Calculated properties

| formula | system | functional | remark | result |
|---|---|---|---|---|
| a Ga vacancy near the interface of HfO2 on GaN(0001) | 3.5 Å into the GaN from interface 1, the Ga face, (0001), of GaN against HfO2, at a site bonded to 4 N | HSE06 | one site in one model; a broken-symmetry spin state | integrated spin density in charge state 0 1 Bohr magnetons; minimum nitrogen–nitrogen separation across the vacancy in the 0 charge state 3.59 Å; Hirshfeld spin on the main spin-bearing atom, N, q = 0 0.77 Bohr magnetons |
| (V_O + H) near the interface of amorphous SiO2 with overlying orthorhombic Hf0.5Zr0.5O2(100) | located 1.8 Å inside the orthorhombic Hf0.5Zr0.5O2 layer from interface 1 | HSE06 | one site in one model | integrated spin density in charge state +1 0.00 Bohr magnetons; closest-neighbor bond length of the H atom, to Hf, charge state +1 2.073 Å; intrinsic atomic orbital charge, H atom, q = +1 -0.36 e |
| Ge dangling bond (backed by two Si and one Ge) with N in place of the Ge near the interface of SiO2 on relaxed Si0.25Ge0.75(001) | located in Si0.25Ge0.75, interface 1 at a distance of 0.9 Å | HSE06 | one site in one model | integrated spin density in charge state -1 1 Bohr magnetons; closest-neighbor bond length of the N atom, to Si, charge state -1 1.666 Å; intrinsic atomic orbital charge, N atom, q = -1 -1.09 e; Hirshfeld spin on the main spin-bearing atom, Ge, q = -1 0.37 Bohr magnetons |
| hydrogen interstitial (H_i) in the vicinity of the monolayer MoS2/a-SiO2 interface | interface 2, 0.4 Å deep in monolayer MoS2, binds 1 O when in charge state +1 and 1 S when in charge state -1 | HSE06+D3(BJ) | one site in one model | integrated spin density in charge state -1 0.00 Bohr magnetons; closest-neighbor bond length of the H atom, to S, charge state -1 1.393 Å; intrinsic atomic orbital charge, H atom, q = -1 0.03 e |
| Al atom adsorbed on the surface of a freestanding 1T-SnS2 monolayer | - | HSE06 | the same atoms are lower as another defect; a carrier spreads over the cell; such sites, shapes and spins missed their lab check | net spin polarization N_↑ − N_↓ in the 0 charge state 1 Bohr magnetons; nearest-neighbor Al–S distance in charge state 0 2.25 Å; Bader (QTAIM) charge of the Al atom, q = 0 2.24 e |
| O_i near the a-HfO2/a-InGa3Zn2O8 interface | 0.1 Å past interface 2 into the amorphous HfO2, for q = +2 bound to 1 In + 2 O, for q = -2 bound to 2 Ga + 1 In + 1 Zn | HSE06 | one site in one model; the defect moves or rebonds away from this site; its depth differs with its charge | integrated spin density in charge state +1 1 Bohr magnetons; closest-neighbor bond length of the O atom, to Ga, charge state +1 1.885 Å; intrinsic atomic orbital charge, O atom, q = +1 -0.93 e; Hirshfeld spin on the main spin-bearing atom, O, q = +1 0.48 Bohr magnetons |
| tantalum substituting for aluminum near the interface of amorphous Al2O3 on amorphous InGa3Zn2O8 | 0.1 Å deep in the a-InGa3Zn2O8 layer measured from interface 1, bonded to 5 O | HSE06 | one site in one model | integrated spin density in charge state +2 0.00 Bohr magnetons; closest-neighbor bond length of the Ta atom, to O, charge state +2 1.901 Å; intrinsic atomic orbital charge, Ta atom, q = +2 1.87 e |
| ordinary Ge–Ge bond carrying an added H atom near the GeO2/Ge(001) interface, with the GeO2 nitrided | at a depth of 1.1 Å in the Ge from interface 2 | HSE06 | one site in one model; the passivant doesn't stay bonded at the defect | integrated spin density in charge state +1 0.00 Bohr magnetons; closest-neighbor bond length of the H atom, to N, charge state +1 1.026 Å; intrinsic atomic orbital charge, H atom, q = +1 0.33 e |
| N_O near the Al2O3/Al0.25Ga0.75N(0001) interface | 1.0 Å into amorphous Al2O3 from interface 1, Ga face (0001) of Al0.25Ga0.75N against Al2O3, site bonded to 2 Al + 1 Ga | HSE06 | one site in one model | integrated spin density in charge state +4 1 Bohr magnetons; closest-neighbor bond length of the N atom, to O, charge state +4 1.285 Å; intrinsic atomic orbital charge, N atom, q = +4 0.11 e; Hirshfeld spin on the main spin-bearing atom, N, q = +4 0.51 Bohr magnetons |
| Al vacancy near the interface of SiO2 on the polar faces of Al0.25Ga0.75N | 5.8 Å into the Al0.25Ga0.75N from interface 1, the metal face, (0001), of Al0.25Ga0.75N against SiO2, site bonded to 4 N | HSE06 | one site in one model | integrated spin density in charge state -1 2 Bohr magnetons; minimum nitrogen–nitrogen separation across the vacancy in the -1 charge state 3.34 Å; Hirshfeld spin on the main spin-bearing atom, N, q = -1 0.74 Bohr magnetons |
| O vacancy near where SiO2 meets the (1-100) face of 4H-SiC | 4.4 Å deep in the a-SiO2 layer measured from interface 1, bonded to 2 Si | HSE06 | one site in one model | integrated spin density in charge state 0 0.00 Bohr magnetons; minimum silicon–silicon separation across the vacancy in the 0 charge state 2.44 Å |
| C on O's site with added H near the interface of amorphous SiO2 on β-Ga2O3(-201) | 3.2 Å inside β-phase Ga2O3 from interface #1 | HSE06 | one site in one model; the passivant doesn't stay bonded at the defect; its depth differs with its charge | integrated spin density in charge state +7 0.00 Bohr magnetons |